First-principles data

amorphous In-Ga-Zn oxide (In:Ga:Zn = 3:1:2), O atom (bonded to 3 In and 1 Zn; 2.89 Å from the defect) at an O vacancy holding one H (charge -1; as H on metal; the missing O was bonded to 3 In; nearest metals In at 1.5 Å, In at 2.2 Å, Ga at 2.5 Å, In at 2.7 Å and In at 3.5 Å) by r2SCAN meta-GGA (remark: such values missed their lab check; a learned potential made the glass; it may ionize in a larger cell; metals trap two of the electrons, and in HSE06 such forms are almost never as stable as charge +1; includes a lasting rearrangement of the glass) => quadrupole coupling C_Q of ¹⁷O 1.93 MHz, field-gradient asymmetry η 0.58
α-cristobalite SiO2(101) with 4.9 Q³ silanols/nm², reacted F2 (split into F (on Si) and FHO (with OH from the slab, with no bond to the surface)), θ = 0.61 nm⁻² by r2SCAN on r2SCAN+rVV10 geometries (remark: other products may be lower) => shift of the vacuum level by the adsorbate (relative to the adsorbate-free surface) 0.28 eV